{"formula": "monoclinic Sc₂Si₃Ge", "sg": "Pm", "xc": "r2SCAN meta-GGA", "mass density [g/cm³]": 3.958, "average nearest-neighbor distance [Å]": 2.588, "unit cell dimension a [Å]": 3.784, "b-axis length [Å]": 3.693, "lattice constant c [Å]": 7.646, "lattice angle β of the conventional cell [degrees]": 104.3}